Calculated properties

Formula & Symmetry & Method & Result \\
\hline
zirconium rhodium sulfide Zr$_{3}$RhS & Cmcm & DFT (r2SCAN) & ω$_{p}$ 3.12 eV; root-mean-square Fermi velocity 4.45 ×10⁵ m/s; interconnect figure of merit ρλ 23.7 ×10⁻¹⁶ Ω m²; minimum plasma frequency 2.12 eV; maximum plasma energy ħω_p 4.00 eV; ρ × λ (best axis) 16.2 ×10⁻¹⁶ Ω m² \\
potassium fluoride K$_{2}$F$_{3}$ & Imma & r²SCAN shifted to the HSE06 gap & long-wavelength refractive index 1.41; high-frequency dielectric constant ε$_{∞}$ 2.00; index of refraction n for 589 nm light 1.44; zero-frequency electronic birefringence Δn(0) 0.214; double refraction for 589 nm light 0.254; Abbe value 22 \\
rhodium fluoride RhF$_{4}$ & Cmmm & r²SCAN+rVV10 shifted to the HSE06 gap & refractive index at 589 nm for light polarized along a 1.85; RI at 589 nm (along b) 2.34; RI at 589 nm (along c) 2.08 \\
Sr$_{6}$N$_{2}$Te$_{3}$ & I4/mmm & r²SCAN+rVV10 & effective mass of electrons in the (001) plane 0.66 m_0; electron effective mass m$_{e}$* along the c direction 3.1 m_0 \\
Zn4Ga3Al & C2/m & DFT (r2SCAN) & heat of formation 0.09 eV atom⁻¹ \\
Cs3SbTe4 & I-43m & r²SCAN+rVV10 & DOS effective mass m$_{d}$* of the conduction band 0.54 m_0; effective density of states in the conduction band at room temperature 9.9e+18 per cm³; gap to the next-higher conduction band 2.12 eV; hole mass 1.9 m_0; DOS effective mass m*$_{DOS}$ (holes) 3.8 m_0; effective valence band density of states (300 K) 1.9e+20 per cm³ \\
KCu2H3 & Cmcm & DFT (r2SCAN) & magnitude of the Cu quadrupole coupling constant 39.4 MHz; highest NQR transition frequency for Cu 22.8 MHz \\
intermetallic TaPdCu & P$\bar{6}$m2 & DFT (r2SCAN) & interband part of Im ε(ω) at a photon energy of 0.5 eV 38; interband part of Im ε(ω) at a photon energy of 0.75 eV 28; interband part of Im ε(ω) at a photon energy of 1 eV 22; interband part of Im ε(ω) at a photon energy of 1.25 eV 21; interband part of Im ε(ω) at a photon energy of 1.5 eV 18; interband part of Im ε(ω) at a photon energy of 2 eV 25 \\
Tl5I5Br & C2/m & r²SCAN+rVV10 & DOS at the Fermi level (SOC included) 0.39 per eV per atom \\
6H-MgRbF$_{3}$ & - & DFT (r2SCAN) & calculated minimum direct energy gap 8.00 eV \\
MnFe$_{2}$Sb$_{2}$P$_{6}$O$_{24}$ & R$\bar{3}$ & r²SCAN+U & DOS effective mass m$_{d}$* of the conduction band 15 m_0; effective density of states in the conduction band at room temperature 1.4e+21 per cm³; energy separation to the next conduction band of the same spin 0.00 eV; energy distance to the bottom of the conduction band of opposite spin 1.30 eV; hole mass 6.5 m_0; DOS effective mass m*$_{DOS}$ (holes) 6.7 m_0 \\
intermetallic Sc$_{12}$Ni$_{5}$Sn & Immm & DFT (r2SCAN) & net magnetic moment μ 0.04 Bohr magnetons per atom \\